Q: What does transition-state theory on r2SCAN+rVV10 give for the reaction Si-C + H2S → Si-SH + H-C of one molecule with one Si-C bond in hydrogen-free silicon oxycarbide glass with 9 atomic percent carbon (simulated as Si42C10O64) (scission of one typical 1.93 Å bond, first shell of attacked Si: 2 O + 2 C, of departing C: 4 Si, Si–C–Si angles involving this bond 108°, 111° and 127°) (remark: not checked against measurements; the glass is a bond-switching model; rough, as the saddle's unstable mode wasn't resolved; no tunnelling or back reaction)?
A: The pre-exponential factor including the ZPE term at 900 °C (log10 of the value in s⁻¹) is 9.6.

Q: What does r2SCAN+rVV10//rev-vdW-DF2 give for MoCp(CO)2(NO) adsorbed on Mo(110) precovered with 4.6 O per nm² (1.75 nm² cell) (remark: the same calculation in rev-vdW-DF2 missed its lab check on clean surfaces)?
A: The adsorption energy ΔE_ads (exothermic negative) is -6.65 eV.

Task: estimate the r2SCAN+rVV10//rev-vdW-DF2 result for the Si2Cl6* → 2 SiCl3* reaction on silicon-terminated Mo3Si(110) carrying a 3.0 nm⁻² CO precoverage (1.35 nm² surface supercell) (remark: the same calculation in rev-vdW-DF2 missed its lab check on clean surfaces' barriers; DFT didn't follow the whole path).
Answer: forward activation barrier from the adsorbed reactant 0.98 eV

Task: estimate the r2SCAN on r2SCAN+rVV10 geometries result for a Br atom (in Br2Si; bonded to Si, and to Ti of the surface; one of 2 alike) of reacted SiBr4 (split into Br2Si (on Si and Ti) and 2 × Br (on Ti)) on bare C54-TiSi2(001) (coverage 0.64 per nm²) (remark: the thin slab distorts; the surface is metastable, as it has a lower form; other products may be lower).
Answer: atoms-in-molecules (AIM) charge on Br in the ground state -0.64 e, QTAIM charge of Br in the presence of the core hole, including the hole's charge -0.05 e and adsorbate's uptake of Bader electrons in response to core ionisation (overstates the charge transfer) 0.89

Task: estimate the r²SCAN result for an O atom (bonded to 1 In and 2 Ga; 2.75 Å from the defect) at an O vacancy holding two H (charge 0; as two H on metals; the missing O was bonded to 2 Ga and 1 Zn; nearest metals Ga at 1.7 Å, Zn at 2.6 Å, Ga at 2.6 Å, Ga at 3.1 Å and Ga at 3.1 Å) in non-crystalline In–Ga–Zn oxide with [In]:[Ga]:[Zn] = 1:2:1 (remark: not checked against measurements; a learned potential made the glass; includes a lasting rearrangement of the glass; with the core hole its sign may differ).
Answer: ΔEB(O 1s, initial state) with respect to the pristine-film O average 0.38 eV and initial-state ΔBE(O 1s) vs. the same atom without the defect 0.40 eV

Task: estimate the r²SCAN result for the O-site Cl dopant in low-density a-InGaZnO4 (5.53 g/cc) (O site originally coordinated by two Ga (1.81, 1.90 Å) and one In (2.14 Å), Fermi level at the CBM, referenced to ½Cl2 and ½O2) (remark: a learned potential made the glass; not checked against measurements; one site in one model).
Answer: defect formation energy, q = +1 1.33 eV

Task: estimate the r2SCAN+rVV10 result for a free-standing (111) film of 6 cation layers cut from cubic (fluorite, Fm-3m) CeO2 (1×2 cell, bare, doped with 1 Zr for Ce per 102 Å² cell, dopants in the middle layers) (remark: not checked against measurements; the k-mesh can miss a band edge).
Answer: mean ionization potential (IP) of the top and bottom surfaces 6.60 eV, electron affinity averaged over both surfaces 4.47 eV and computed bandgap energy (counting any surface states) 2.1 eV

Task: estimate the rev-vdW-DF2 result for the band of the Si-O stretch of OH bonded to Si (mixed with the bend of OH bonded to Si; motion of the slab's own bonds; the lower in wavenumber of 2 such; 2 modes per cell) at the reacting site before the step B-O-H* + Hf(NMe2)4 → B-O-Hf(NMe2)3* + HNMe2 (earlier: BCl3 binds at O-H and loses Cl as HCl, then H2O replaces the grafted group's Cl with OH, releasing HCl (twice)) on α-cristobalite SiO2(101) with 4.9 single silanols per nm² (1.6 nm² cell) (remark: not checked against measurements).
Answer: surface-normal component of the infrared intensity per cell 150 km/mol

Q: What does r2SCAN+rVV10 give for the reaction Al-O + HBr → Al-Br + H-O of one molecule with one Al-O bond in Al2SiO5 in non-crystalline form (prior to adsorption, one representative bond of length 1.75 Å between the Al to be attacked (bound to 4 O) and the leaving O (bound to 3 Al, at 93° and 146° to the bond)) (remark: a learned potential made the glass)?
A: The atoms-in-molecules (AIM) charge on the Al undergoing attack is 2.49 e and the Bader effective charge of the departing O atom is -1.66 e.

Q: What does LDA give for ZrO2 in the polar orthorhombic phase (space group Pca2_1, No. 29) with uncompensated V_O on 1.56% of O sites ((001) film at -2% biaxial strain (Zr32O63 cell), homogeneous reversal with exchange of polar and spacer layer roles) (remark: not checked against measurements)?
A: The ferroelectric switching barrier is 37.0 meV per formula unit, the relative energy of the reversed state (initial state = 0, dopants not redistributed) is 3.9 meV per formula unit and the ½ΔP on switching, c-axis component is 62.6 μC/cm2.

Q: What does rev-vdW-DF2//r2SCAN+rVV10 give for the ligand transfer F* + SiBr4 → Br* + SiFBr3, which hands Br to a top Hf atom (originally bonded to 5 F and 3 O) on fluorinated monoclinic HfO2(-111), with 18.3 F per nm² (1.31 nm² cell) (remark: not checked against measurements; the starting site has a lower form; the surface is metastable, as it has a lower form)?
A: The E_ads before reaction (negative = bound) is -0.38 eV, the reaction energy with products still adsorbed, relative to the separated reactants is 0.43 eV and the energy change of reaction at infinite separation of reactants and products, using the lowest-energy form of the surface found is -0.01 eV.

Q: What does HSE06-D3(BJ)//r2SCAN+rVV10 give for the etch step (*GeH)(*Si)2Si(OH) + HF(g) → (*GeH)(*Si)SiF(OH) + *SiH (HF breaking the Si-Si back bond) on OH/H-terminated Si0.5Ge0.5(100) (OH on dimer Si, H on dimer Ge, on alternate sides of the row) (initial-state d(Si–O) = 1.66 Å, d(Si–Si) = 2.35, 2.37 Å, d(Si–Ge) = 2.47 Å, 1.22 nm² surface cell) (remark: not checked against measurements; one random arrangement of the alloy)?
A: The E_ads before reaction (negative = bound) is -0.63 eV and the reaction energy from the separated reactants to the product is -0.82 eV.

Task: estimate the rev-vdW-DF2 result for Ga-substituted TiSi(210) (one Si replaced in the terminating Si/Ti plane) (b < c < a setting) (remark: this method missed its lab check on pure metals).
Answer: E_subst for Ga replacing Si, with μ(Ga) = E(GaH3, gas) − (3/2)E(H2, gas) and μ(Si) = E(solid Si) per atom -0.96 eV and E_seg (vs. equivalent site 5.0 Å deep, negative when this site is preferred) -0.06 eV

Task: estimate the LAK with a full core hole on r2SCAN geometries result for an O atom (neighbours Ga at 1.87 Å (which has 5 O), Zn at 1.97 Å (4 O), In at 2.11 Å (6 O); 3.07 Å from the defect) at an O vacancy (charge 0; the missing O was bonded to 1 In, 1 Ga and 1 Zn; nearest metals In at 1.4 Å, Zn at 1.9 Å, Zn at 2.7 Å, Ga at 3.1 Å and In at 3.4 Å) in amorphous In-Ga-Zn oxide (In:Ga:Zn = 4:2:3) (1 eV broadening, energy scale calibrated to ZnO's measured peak) (remark: not checked against measurements; a learned potential made the glass).
Answer: σ_peak (O K-edge absorption, 1st of 3 peaks) 1.16 Mb, O K-edge XAS peak cross-section (peak 2 of 3) 0.76 Mb and O K-edge XAS peak height (absolute cross section, 3rd of 3 peaks) 0.76 Mb

Q: What does HSE give for the (Fe_Ga + S_N) complex in GaN (charge 0, spin 2, about Cs symmetry, nucleus: Ga with 4 N at 1.95 to 1.96 Å, 4.76 Å from the atom with the most spin)?
A: The ⁶⁹Ga quadrupole coupling constant is 2.28 MHz, the EFG asymmetry parameter η is 0.11, the ∫(ρ↑ − ρ↓) dV over the atom's Voronoi cell is 0.006 electrons, the atomic s spin population ρs (PAW sphere) is 0.002 electrons and the p-orbital spin population in the atom's PAW sphere is 0.004 electrons.

Task: estimate the r2SCAN+rVV10 result for the reaction Si-N + HCl → Si-Cl + H-N of one molecule with one Si-N bond in amorphous Si4O5N2 (at one 1.73 Å bond picked as typical, with the attacked Si bonded to 2 O and 2 N, and the leaving N to 3 Si at angles of 123° and 125° to the bond) (remark: not checked against measurements; a learned potential made the glass).
Answer: energy of the pre-reaction complex relative to the gas-phase molecule and the bare glass 0.39 eV

Task: estimate the binary-encounter-Bethe (BEB) theory on G0W0 levels//ωB97X-D3(BJ) result for gaseous AlBr3 (name: aluminium tribromide) (remark: this method missed its lab check).
Answer: total electron ionization (EI) cross-section maximum 15.1 Å²

Task: estimate the LAK on r2SCAN geometries result for cubic SrTiO3 (Pm-3m) with H on 4.17% of the O sites (2.1×10²¹ cm⁻³) (periodic array of neutral dopants, at the undoped r2SCAN lattice, no spin-orbit coupling) (remark: the same calculation in HSE06 missed its lab check).
Answer: Drude effective mass of the dopant-free host with as many conduction electrons, modelled with rigid bands 0.818 m0 and unscreened intraband plasma energy ħω_p of the dopant-free host with the Fermi level rigidly shifted to the same electron density 1.88 eV

Task: estimate the r²SCAN result for N on C's site next to Si on C's site in C in Fd-3m (charge -1, Cs symmetry, atom: the defect's N, with 2 C and 1 Si as neighbours).
Answer: largest principal self-force constant with all other atoms frozen 67.2 eV/Å², on-site IFC (intermediate axis, other atoms fixed) 65.4 eV/Å² and self-force constant along the softest principal axis with the rest of the lattice frozen 18.6 eV/Å²

Task: estimate the rev-vdW-DF2 result for a parallel bilayer of Sb2Te3 in AbCaB BcAbC stacking (sites lettered from the bottom, anions in capitals) (remark: not checked against measurements; sensitive to the choice of valence shells).
Answer: energy relative to AbCaB CaBcA stacking 170.45 meV per unit cell and interlayer spacing d (between the facing atomic planes) 3.825 Å

Task: estimate the RPBE result for a single Pt adatom at an A step (with a square microfacet) of Mg(0001) (remark: the adatom is metastable, as it's lower once it enters or rearranges the surface).
Answer: adsorption energy difference between the foot of the step and the terrace (step minus terrace, negative if the step is favored) -0.958 eV

Task: estimate the r2SCAN-D4/SMD//B3LYP-D4 with 12 explicit outer waters result for the aqueous-phase conversion of [Ga(H2O)6]³⁺ to [Ga(C5H10NO2S)(H2O)4]²⁺ by uptake of C5H10NO2S⁻ and loss of 2 H2O (ligand, in any protonation state: L-methioninate) (remark: the same calculation in ωB97M-V/SMD missed its lab check; the method's mean absolute error on like measurements is 2.9 log units).
Answer: base-10 logarithm of the binding constant K at 25 °C 9.4

Task: estimate the RPBE result for Cl substituting for Si at the coincidence interface of C54 TiSi2(001) with N-terminated TiN(111) (one solute atom per 1.38 nm², matched at 7:19 surface cells, rotated by 4.2°, TiN strained by -3.1% and -3.6%, with a the shortest axis and c the longest) (remark: the same calculation in r2SCAN missed its lab check; an idealized interface, with no sites tried inside the TiN; may depend strongly on the coverage; the host has moments that may be an artifact; the conductor would break within itself first; the fracture surfaces are metastable).
Answer: Rice-Wang ΔW_sep per solute, solute retained on the cleaved TiSi2 surface (< 0 embrittling) -2.45 eV

Q: What does r2SCAN-D4/SMD//B3LYP-D4 give for water attack on cluster-modeled SiO2 (Si(OH)2F-OSiH3) with Si-O bond rupture in aqueous solution (associative pathway in pure water, 6 extra explicit H2O) (remark: this method missed its lab check)?
A: The G(reactant complex) − G(separated reactants) at 25 °C is 1.4 kJ mol⁻¹, the Gibbs free energy of the first transition state (Si-O bond formation) relative to the separated reactants at 25 °C is 33.6 kJ mol⁻¹, the G(first intermediate, adduct) − G(separated reactants) at 25 °C is 24.1 kJ mol⁻¹, the Gibbs free energy change from the separated reactants to the second intermediate, an adduct, at 25 °C is 32.3 kJ mol⁻¹, the ΔG(separated reactants → adduct IM3) at 25 °C is 41.6 kJ mol⁻¹ and the ΔGPC relative to isolated reactants (T = 25 °C) is 11.2 kJ mol⁻¹.